Computed values

Within LAK on r2SCAN geometries, an O atom (bonded to 1 In and 2 Ga; 3.90 Å from the defect) at interstitial H (charge -1; as a hydroxyl; nearest metals Ga at 2.4 Å, Ga at 2.5 Å, Ga at 2.5 Å, Ga at 2.7 Å and In at 3.3 Å) in amorphous In-Ga-Zn oxide (In:Ga:Zn = 1:3:2) (remark: such values missed their lab check; a learned potential made the glass; it may ionize in a larger cell; metals trap two of the electrons, and in HSE06 such forms are almost never as stable as charge +1) is found to have a C_Q(¹⁷O) of 3.86 MHz.
Within HSE06 on r2SCAN geometries, an O atom (bonded to 3 Ga at 1.85 to 1.90 Å) (the lower in coupling of 2 such) in In-Ga-Zn oxide (amorphous, 2:3:1 metal atomic ratio) (pristine structure from quench run 1) (remark: such values missed their lab check; a learned potential made the glass) is found to have a C_Q(¹⁷O) of 5.53 MHz.
Within r2SCAN meta-GGA, an O atom (bonded to 3 In; 3.92 Å from the defect) at interstitial H (charge -1; as a hydroxyl; nearest metals In at 2.6 Å, In at 2.6 Å, In at 2.8 Å, In at 2.9 Å and In at 3.0 Å) in amorphous In2O3 (remark: such values missed their lab check; a learned potential made the glass; it may ionize in a larger cell; metals trap two of the electrons, and in HSE06 such forms are almost never as stable as charge +1; includes a lasting rearrangement of the glass) is found to have a C_Q(¹⁷O) of 4.38 MHz and a η (EFG) of 0.23.
Within HSE06 on r2SCAN geometries, an O atom (bonded to 3 Ga; 2.91 Å from the defect) at an O vacancy (charge 0; the missing O was bonded to 2 Ga and 1 Zn; nearest metals Ga at 1.6 Å, Ga at 1.8 Å, Zn at 2.5 Å, Ga at 3.0 Å and Ga at 3.3 Å) in amorphous GaZnO_x (Ga/Zn = 5/1) (remark: such values missed their lab check; a learned potential made the glass) is found to have a C_Q(¹⁷O) of 5.30 MHz.
An O atom (bonded to 2 In and 1 Ga; 3.18 Å from the defect) at an O vacancy (charge +2; the missing O was bonded to 3 In and 1 Ga; nearest metals In at 2.2 Å, In at 2.3 Å, In at 2.4 Å, Ga at 2.4 Å and In at 3.1 Å) in amorphous In-Ga-Zn oxide (In:Ga:Zn = 4:1:1) was studied in LAK on r2SCAN geometries (remark: such values missed their lab check; a learned potential made the glass), where its C_Q(¹⁷O) equals 4.79 MHz.
Within LAK on r2SCAN geometries, an O atom (bonded to 3 In and 1 Zn; 2.57 Å from the defect) at interstitial H (charge -1; as H on metal; nearest metals Ga at 1.6 Å, Zn at 1.8 Å, Ga at 2.9 Å, In at 3.0 Å and Ga at 3.2 Å) in glassy InGaZnO4 (remark: such values missed their lab check; a learned potential made the glass; usually not the lowest form at this charge) is found to have a C_Q(¹⁷O) of -1.98 MHz.
An O atom (bonded to 1 In, 1 Ga and 1 Zn; 3.18 Å from the defect) at interstitial H (charge -1; as a hydroxyl; nearest metals Ga at 2.5 Å, Zn at 2.8 Å, In at 2.9 Å, Ga at 3.0 Å and Zn at 3.3 Å) in amorphous In-Ga-Zn oxide (In:Ga:Zn = 1:1:2) was studied in LAK on r2SCAN geometries (remark: such values missed their lab check; a learned potential made the glass; metals trap two of the electrons, and in HSE06 such forms are almost never as stable as charge +1; includes a lasting rearrangement of the glass), where its C_Q(¹⁷O) equals 3.75 MHz.
Within HSE06 on r2SCAN geometries, an O atom (bonded to 2 In and 1 Zn at 1.98 to 2.19 Å) in amorphous InZnO_x (In/Zn = 2/1) (pristine structure from quench run 2) (remark: such values missed their lab check; a learned potential made the glass; the sign means little, as η is near 1) is found to have a C_Q(¹⁷O) of 2.85 MHz.
An O atom (of a hydroxyl; neighbours In at 2.25 Å (which has 6 O), In at 2.33 Å (5 O), In at 2.42 Å (6 O); H at 0.988 Å; 0.99 Å from the defect) at interstitial H (charge -1; as a hydroxyl; nearest metals Zn at 2.6 Å, In at 2.8 Å, In at 2.9 Å, In at 3.1 Å and In at 3.1 Å) in In-Ga-Zn oxide (amorphous, 5:1:3 metal atomic ratio) was studied in LAK on r2SCAN geometries (remark: such values missed their lab check; a learned potential made the glass; metals trap two of the electrons, and in HSE06 such forms are almost never as stable as charge +1; includes a lasting rearrangement of the glass), where its C_Q(¹⁷O) equals -5.09 MHz and its η (EFG) equals 0.68.
An O atom (bonded to 2 In and 1 Ga; 3.34 Å from the defect) at an O vacancy (charge +2; the missing O was bonded to 2 In and 1 Ga; nearest metals In at 2.1 Å, In at 2.4 Å, Ga at 2.6 Å, Ga at 3.6 Å and In at 3.7 Å) in amorphous In-Ga oxide (In:Ga = 1:1) was studied in HSE06 on r2SCAN geometries (remark: such values missed their lab check; a learned potential made the glass; includes a lasting rearrangement of the glass), where its C_Q(¹⁷O) equals 4.32 MHz.
An O atom (bonded to 4 Zn; 3.72 Å from the defect) at an O vacancy holding one H (charge -1; as H on metal; the missing O was bonded to 1 Ga and 3 Zn; nearest metals Zn at 1.5 Å, Zn at 1.6 Å, Zn at 1.8 Å, Zn at 2.0 Å and Zn at 3.3 Å) in amorphous GaZnO_x (Ga/Zn = 1/2) was studied in HSE06 on r2SCAN geometries (remark: such values missed their lab check; a learned potential made the glass; metals trap two of the electrons, and in HSE06 such forms are almost never as stable as charge +1), where its C_Q(¹⁷O) equals -2.48 MHz.
Within HSE06 on r2SCAN geometries, an O atom (bonded to 3 In and 2 Zn; to 2 In and 2 Zn without the defect; 3.94 Å from the defect) at interstitial H (charge +1; as a hydroxyl; nearest metals Zn at 2.3 Å, In at 2.5 Å, Zn at 2.7 Å, Zn at 2.7 Å and Zn at 2.8 Å) in amorphous In-Zn oxide (In:Zn = 1:3) (remark: such values missed their lab check; a learned potential made the glass; includes a lasting rearrangement of the glass) is found to have a C_Q(¹⁷O) of -1.45 MHz.
Within HSE06 on r2SCAN geometries, an O atom (bonded to 1 In and 3 Zn at 1.94 to 2.18 Å) in In-Ga-Zn oxide (amorphous, 1:1:4 metal atomic ratio) (pristine structure from quench run 3) (remark: such values missed their lab check; a learned potential made the glass) is found to have a C_Q(¹⁷O) of 2.38 MHz.
An O atom (bonded to 1 In and 2 Ga; 2.78 Å from the defect) at interstitial H (charge +1; as a hydroxyl; nearest metals In at 2.4 Å, Ga at 2.5 Å, In at 2.6 Å, Ga at 3.0 Å and Ga at 3.4 Å) in amorphous InGaO_x (In/Ga = 1/5) was studied in HSE06 on r2SCAN geometries (remark: such values missed their lab check; a learned potential made the glass), where its C_Q(¹⁷O) equals 4.82 MHz.
Within HSE06 on r2SCAN geometries, an O atom (neighbours In at 2.15 Å (which has 6 O), In at 2.21 Å (5 O), In at 2.34 Å (5 O), In at 2.40 Å (5 O); 2.6 Å from the defect) at interstitial H (charge -1; as H on metal; nearest metals In at 1.9 Å, In at 2.0 Å, In at 2.2 Å, Zn at 2.9 Å and Ga at 3.2 Å) in In-Ga-Zn oxide (amorphous, 2:2:1 metal atomic ratio) (remark: such values missed their lab check; a learned potential made the glass; usually not the lowest form at this charge) is found to have a C_Q(¹⁷O) of 2.74 MHz and a η (EFG) of 0.36.
Within HSE06 on r2SCAN geometries, an O atom (bonded to 4 In; 3.92 Å from the defect) at an O vacancy holding one H (charge -1; as H on metal; the missing O was bonded to 3 In; nearest metals In at 2.1 Å, In at 2.2 Å, In at 2.4 Å, Ga at 2.9 Å and In at 3.5 Å) in In-Ga-Zn oxide (amorphous, 10:1:1 metal atomic ratio) (remark: such values missed their lab check; a learned potential made the glass; it may ionize in a larger cell; metals trap two of the electrons, and in HSE06 such forms are almost never as stable as charge +1; includes a lasting rearrangement of the glass) is found to have a C_Q(¹⁷O) of 2.06 MHz.